Zr2PtNi (Pmn21) was studied in LAK, where its calculated band gap equals 0.00 eV. Within hybrid DFT (HSE06), a thin film exposing the (110) face of Hf5In3 (about 11 Å thick ({100} on the underlying cubic axes), with Ga for the outermost In) is found to have a calculated band gap of 0.00 eV.